Relaxed structures from a DFT study of the etch step *Al + *NH + HF(g) + NH3(g) → *Al-F + *NH-H + NH3(g) (HF splitting its H-F bond over Al and NH, with NH3 as the proton's relay) on AlN(10-10), with one F on each top Al and one H on each top N

They can include metastable forms, forms that only their symmetry keeps from distorting, and reference structures, such as a clean host or a free molecule. Many lattices were held, and may come from another functional. Learned potentials proposed many of the starting structures, and made any amorphous part.

A slab (48 Al, 13 F, 16 H and 49 N atoms), relaxed in r2SCAN+rVV10 with the first 60 atoms held:
126
Lattice="10.556 0 0 -4.6852 8.7729 0 0 0 27.5" pbc="T T F"
F 1.662 0.183 6
F 4.399 1.645 6
F 7.137 3.107 6
F -0.681 4.57 6
F 2.057 6.031 6
F 4.794 7.494 6
H 8.136 1.237 6.637
H 0.318 2.699 6.636
H 3.056 4.161 6.636
H 5.794 5.623 6.637
H -2.025 7.085 6.637
H 0.713 8.548 6.637
Al 1.38 0.71 7.552
N 8.307 0.917 7.597
Al 4.118 2.172 7.552
N 0.489 2.379 7.597
Al 6.856 3.635 7.552
N 3.227 3.841 7.597
Al -0.963 5.097 7.552
N 5.964 5.304 7.597
Al 1.775 6.559 7.552
N -1.854 6.766 7.597
Al 4.513 8.021 7.552
N 0.884 8.228 7.597
Al 6.636 0.751 8.45
N 3.015 0.944 8.467
Al -1.182 2.213 8.45
N 5.753 2.406 8.467
Al 1.556 3.675 8.45
N -2.065 3.868 8.467
Al 4.294 5.137 8.45
N 0.672 5.33 8.467
Al -3.524 6.599 8.45
N 3.41 6.792 8.467
Al -0.787 8.061 8.45
N -4.408 8.254 8.467
N 6.924 0.213 10.236
N -0.894 1.675 10.236
N 1.843 3.137 10.236
N 4.581 4.599 10.236
N -3.237 6.062 10.236
N -0.499 7.524 10.236
Al 0 0 10.25
Al 2.738 1.462 10.25
Al 5.476 2.924 10.25
Al -2.342 4.386 10.25
Al 0.395 5.848 10.25
Al 3.133 7.311 10.25
Al 5.278 0.001 11.14
Al 8.015 1.463 11.14
Al 0.197 2.925 11.14
Al 2.935 4.387 11.14
Al 5.673 5.849 11.14
Al -2.145 7.311 11.14
N 1.646 0.213 11.15
N 4.383 1.675 11.15
N 7.121 3.137 11.151
N -0.697 4.6 11.15
N 2.041 6.062 11.15
N 4.779 7.524 11.15
Al 1.368 0.732 12.939
N 8.293 0.944 12.928
Al 4.107 2.195 12.94
N 0.475 2.406 12.931
Al 6.843 3.656 12.938
N 3.212 3.868 12.931
Al -0.974 5.118 12.937
N 5.949 5.33 12.928
Al 1.764 6.58 12.937
N -1.868 6.793 12.928
Al 4.502 8.044 12.938
N 0.87 8.255 12.929
Al 6.646 0.736 13.825
N 3.013 0.946 13.835
Al -1.171 2.192 13.827
N 5.752 2.41 13.843
Al 1.569 3.651 13.833
N 8.49 3.866 13.836
Al 4.305 5.117 13.827
N 0.675 5.326 13.834
Al -3.517 6.584 13.825
N 3.412 6.792 13.836
Al -0.778 8.046 13.825
N 6.145 8.257 13.843
Al -0.008 0.02 15.632
N 6.929 0.218 15.605
Al 2.735 1.466 15.629
N -0.891 1.677 15.615
Al 5.463 2.941 15.633
N 1.848 3.129 15.627
Al 8.199 4.411 15.614
N 4.579 4.598 15.615
Al 0.382 5.874 15.608
N 7.312 6.061 15.605
Al 3.121 7.336 15.614
N -0.498 7.523 15.606
N 1.656 0.175 16.464
Al 8.025 1.447 16.52
N 4.408 1.645 16.462
Al 0.201 2.915 16.517
N 7.138 3.116 16.476
Al 2.943 4.379 16.515
N -0.685 4.58 16.451
Al 5.682 5.832 16.52
N 2.05 6.041 16.452
Al -2.133 7.29 16.52
N 4.786 7.497 16.475
Al 0.605 8.752 16.52
H 4.164 1.831 17.45
H 6.97 3.438 17.437
H -0.865 4.91 17.407
H 1.876 6.375 17.408
H 4.614 7.817 17.435
H 1.638 0.483 17.451
F -1.851 6.682 18.049
F 8.313 0.944 18.086
F 0.402 2.515 18.131
F 3.174 3.993 18.128
F 5.938 5.312 18.086
F 0.955 8.191 18.051
F 2.997 0.978 18.736
H 2.643 1.664 19.516
H 1.194 2.693 20.105
H 2.651 3.442 20.095
N 2.174 2.582 20.349
H 2.272 2.404 21.34

A slab (48 Al, 13 F, 16 H and 49 N atoms), relaxed in r2SCAN+rVV10 with the first 60 atoms held:
126
Lattice="10.556 0 0 -4.6852 8.7729 0 0 0 27.5" pbc="T T F"
F 1.662 0.183 6
F 4.399 1.645 6
F 7.137 3.107 6
F -0.681 4.57 6
F 2.057 6.031 6
F 4.794 7.494 6
H 8.136 1.237 6.637
H 0.318 2.699 6.636
H 3.056 4.161 6.636
H 5.794 5.623 6.637
H -2.025 7.085 6.637
H 0.713 8.548 6.637
Al 1.38 0.71 7.552
N 8.307 0.917 7.597
Al 4.118 2.172 7.552
N 0.489 2.379 7.597
Al 6.856 3.635 7.552
N 3.227 3.841 7.597
Al -0.963 5.097 7.552
N 5.964 5.304 7.597
Al 1.775 6.559 7.552
N -1.854 6.766 7.597
Al 4.513 8.021 7.552
N 0.884 8.228 7.597
Al 6.636 0.751 8.45
N 3.015 0.944 8.467
Al -1.182 2.213 8.45
N 5.753 2.406 8.467
Al 1.556 3.675 8.45
N -2.065 3.868 8.467
Al 4.294 5.137 8.45
N 0.672 5.33 8.467
Al -3.524 6.599 8.45
N 3.41 6.792 8.467
Al -0.787 8.061 8.45
N -4.408 8.254 8.467
N 6.924 0.213 10.236
N -0.894 1.675 10.236
N 1.843 3.137 10.236
N 4.581 4.599 10.236
N -3.237 6.062 10.236
N -0.499 7.524 10.236
Al 0 0 10.25
Al 2.738 1.462 10.25
Al 5.476 2.924 10.25
Al -2.342 4.386 10.25
Al 0.395 5.848 10.25
Al 3.133 7.311 10.25
Al 5.278 0.001 11.14
Al 8.015 1.463 11.14
Al 0.197 2.925 11.14
Al 2.935 4.387 11.14
Al 5.673 5.849 11.14
Al -2.145 7.311 11.14
N 1.646 0.213 11.15
N 4.383 1.675 11.15
N 7.121 3.137 11.151
N -0.697 4.6 11.15
N 2.041 6.062 11.15
N 4.779 7.524 11.15
Al 1.368 0.732 12.938
N 8.293 0.944 12.931
Al 4.108 2.197 12.935
N 0.474 2.406 12.929
Al 6.846 3.656 12.938
N 3.213 3.87 12.927
Al -0.974 5.119 12.939
N 5.951 5.33 12.931
Al 1.764 6.582 12.939
N -1.869 6.792 12.929
Al 4.5 8.042 12.939
N 0.871 8.255 12.927
Al 6.647 0.731 13.829
N 3.018 0.946 13.832
Al -1.169 2.191 13.833
N 5.754 2.406 13.836
Al 1.567 3.658 13.823
N -2.063 3.867 13.84
Al 4.303 5.122 13.829
N 0.673 5.332 13.84
Al -3.515 6.581 13.831
N 3.407 6.794 13.844
Al -0.775 8.044 13.823
N 6.146 8.253 13.833
Al 10.545 0.008 15.62
N 6.921 0.209 15.615
Al 2.728 1.49 15.611
N -0.89 1.67 15.622
Al 5.468 2.953 15.615
N 1.843 3.143 15.604
Al -2.353 4.406 15.622
N 4.578 4.604 15.611
Al 0.384 5.868 15.623
N -3.233 6.061 15.619
Al 3.125 7.329 15.634
N -0.495 7.524 15.603
N 1.671 0.192 16.435
Al 8.023 1.443 16.526
N 4.398 1.658 16.461
Al 0.214 2.904 16.523
N 7.136 3.11 16.46
Al 2.946 4.365 16.521
N -0.682 4.571 16.475
Al 5.685 5.834 16.537
N 2.051 6.034 16.488
Al -2.134 7.298 16.517
N 4.788 7.492 16.47
Al 0.597 8.76 16.514
H 1.423 0.432 17.403
H 4.234 1.986 17.42
H 6.958 3.435 17.419
H -0.853 4.894 17.435
H 4.715 7.817 17.446
H 1.884 6.351 17.45
F 8.244 0.976 18.105
F 0.537 2.446 18.098
F 3.198 3.81 18.08
F 5.96 5.202 18.056
F -1.776 6.811 18.076
F 0.801 8.289 18.104
F 6.19 8.146 18.786
H -3.61 8.606 19.319
H 3.072 0.095 19.624
H 2.195 1.507 19.584
N 2.198 0.538 19.897
H 2.16 0.544 20.91
